Task: estimate the ωB97X-D3(BJ) result for gaseous BF3(thf)⁺ (doublet, in loosely held pieces, cation of: trifluoro(tetrahydrofuran)boron).
Answer: minimum B-F distance 1.301 angstrom and boron–oxygen distance 3.797 angstrom

Task: estimate the ωB97X-D3(BJ) result for gaseous BF3(OMe2)⁻ (doublet, in loosely held pieces, anion of: (dimethyl ether)trifluoroboron).
Answer: minimum B-F distance 1.407 angstrom and boron–oxygen distance 1.459 angstrom